crystal, space group, system, theory, remark, calculated band gap E_g [eV]
C₄H₄O₂, "P2₁, no. 4", at 1.5 GPa, HSE06+D3, -, 4.9
inverse Heusler Mn₂CoGe, -, "-2.25% (001) biaxial strain, out-of-plane dimension fixed", PBEsol+DMFT, -, 0.0
Hf3B2N, P-3m1, -2.4% uniaxial strain along [0001], HSE06 hybrid DFT, -, 0.0
Ba2OsBiO6, R-3, -, HSE12s, -, 2.2
C₁₄H₈Se₂, "P2₁/c, no. 14", +1% (100) biaxial strain, evGW@r2SCAN, -, 4.6
Rb3SbF6, R3, "+2% biaxial strain in the (0001) plane, other dimensions held", HSE06 hybrid DFT, -, 5.7
Ir₂Cu₅, "R3̄m, no. 166", -, DFT (PBEsol), -, 0.0
YLuPt2In4, Amm2, -, HSE06 hybrid DFT, -, 0.0
CrAu2, I4/mmm, +2.4% uniaxial strain along [001], HSE06 hybrid DFT, -, 0.0
L12 Ag₃In, -, uniaxial strain ε = +1.2% along [111], DFT-LDA, -, 0.0
BaBi₂O₄, "Fd3̄m, no. 227", same cell size and shape as BaLu₂O₄, DFT (PBEsol), -, 1.1
Ta₂Ni₅Pd₅, "Pmmm, no. 47", -3% axial strain along [010] at fixed cross-section, optB88-vdW, -, 0.0
CoCuInSb, "P2/m, no. 10", same cell size and shape as CoAuInSb, DFT (PBEsol), -, 0.0
lithium cyanide, "Pnma, no. 62", "+1.2% shear, axes [001] and [010]", TM, -, 5.8
WRu6, Immm, -, WC, -, 0.0
MgYPd₅AsP, "P4mm, no. 99", -, rSCAN, -, 0.0
Ta3W2Mo3, Immm, +2.4% uniaxial strain along [010], DFT-LDA, -, 0.0
Sc₃CuO, "P4/mbm, no. 127", -, HSE06 hybrid DFT, -, 0.0
half-Heusler TbNiBi, -, -, PBEsol+SOC, -, 0.0
CdHg₃S₄, "P4̄3m, no. 215", +3% (110) biaxial strain, r2SCAN meta-GGA, doubtful: the gap is so narrow that the bands may be crossed or inverted, 0.0
InAl2Sb3, Imm2, +0.75% shear strain between [010] and [100], PBE0@PBE, -, 2.0
C4HN5, P21/c, -, HSE06+D3(BJ), -, 5.2
In₃Al₃Sb₄As₂, "P3m1, no. 156", -, PBEsol+D3, -, 0.0
Mg₃La₃IrPd₂, "P6̄2m, no. 189", -, DFT (PBEsol), -, 0.0